Calculated properties

HSE06 on r2SCAN geometries predicts that an ordered alloy with gallium at a site fraction x = 1/6 on the aluminum sublattice of AlN (space group P6₃mc) (wurtzite structure, neutral Al5GaN6 cell of symmetry P31m, in tension along [0001], other stresses relaxed) (remark: not checked against measurements; earlier instabilities weren't tested) has an estimated ideal tensile strength σ_ideal at the r2SCAN peak-stress strain of 41.0 GPa.
harmonic transition-state theory on r2SCAN+rVV10//rev-vdW-DF2 predicts that SiHOC(CH₃)(CHC(CH₃)(O))* → acac* + SiH* on Ir(211) (acac: acetylacetonate) (remark: the same calculation in rev-vdW-DF2 missed its lab check on barriers) has a log10(k_f/s⁻¹) at 200 °C of 7.5, a log10(k_f/s⁻¹) at 300 °C of 8.5, a log10(k_f/s⁻¹) at 400 °C of 9.2 and a log10 of the reverse rate coefficient in s⁻¹ per surface site at 300 °C, for unit coverages of the reacting species of 1.9.